DFT results

[r2SCAN on HSE06 geometries] wurtzite AlN [P63mc], Sr on Al's site, charge +2, spin 3/2, about Cs symmetry, nucleus: N with 3 Al at 1.90 to 1.94 Å and 1 Sr at 2.30 Å, with the most spin, mean of 3 alike (remark: the ground state is unsure; in a test radical the isotropic part was over 25% off the all-electron value): isotropic ¹⁴N hyperfine coupling a = 14.4 MHz, axial ¹⁴N hyperfine coupling b (A∥ = a + 2b) = 11.3 MHz
[PBEsol on HSE06 geometries] hexagonal boron nitride, complex of a substitutional beryllium impurity at the boron site and a substitutional aluminum impurity at the boron site, at the measured lattice, charge 0, spin 1/2, about C1 symmetry, nucleus: N with 2 B at 1.42 Å and 1 Al at 1.77 Å, 2.7 Å from the atom with the most spin: isotropic ¹⁴N hyperfine coupling a = 5.91 MHz, axial ¹⁴N hyperfine coupling b (A∥ = a + 2b) = 4.30 MHz, quadrupole coupling eQVzz/h of ¹⁴N = -1.50 MHz, net spin on the atom (in its Voronoi cell) = 0.078 electrons
[PBEsol on HSE06 geometries] GaN (gallium nitride), substitutional platinum impurity at the gallium site, charge +2, spin 1/2, about Cs symmetry, nucleus: N with 3 Ga at 1.97 to 2.02 Å and 1 Pt at 1.98 Å, 1.98 Å from the atom with the most spin, mean of 2 alike: isotropic ¹⁴N hyperfine coupling a = 13.4 MHz, axial ¹⁴N hyperfine coupling b (A∥ = a + 2b) = 8.66 MHz, quadrupole coupling eQVzz/h of ¹⁴N = 1.83 MHz, net spin on the atom (in its Voronoi cell) = 0.170 electrons